[PBEsol on HSE06 geometries] InGaZnO4 (indium gallium zinc oxide) in P2/m, monoclinic, tungsten atom occupying an indium lattice site (W_In), Ga and Zn ordered in rows, charge +1, spin 1, on the In site with 6 O at a mean 2.19 Å, about C2h symmetry, nucleus: In with 6 O at 2.14 to 2.24 Å, 3.33 Å from the atom with the most spin, mean of 4 alike (remark: sensitive to the k-mesh): quadrupole coupling eQVzz/h of ¹¹⁵In = 148 MHz, net spin on the atom (in its Voronoi cell) = 0.028 electrons
[PBEsol on HSE06 geometries] bixbyite In2O3 in Ia-3, cubic, interstitial nitrogen (N_i), charge +2, spin 1/2, about C1 symmetry, nucleus: In with 5 O at 2.08 to 2.20 Å, 3.49 Å from the atom with the most spin: quadrupole coupling eQVzz/h of ¹¹⁵In = 142 MHz, net spin on the atom (in its Voronoi cell) = 0.003 electrons
[DD-PBE0 on HSE06 geometries] C in Fd-3m, In on C's site, charge 0, spin 1/2, about C3v symmetry, nucleus: In with 12 C at 1.89 to 2.61 Å, part of the defect, 1.95 Å from the atom with the most spin: quadrupole coupling eQVzz/h of ¹¹⁵In = 787 MHz, net spin on the atom (in its Voronoi cell) = 0.077 electrons